O vacancy with added H and F near the interface of amorphous SiO₂ on amorphous InGaZnO₄, in the amorphous SiO₂, 0.3 Å away from interface 1 | HISS (remark: one site in one model; shallow levels aren't counted) | charge state stable throughout the band gap of amorphous InGaZnO₄ 2 e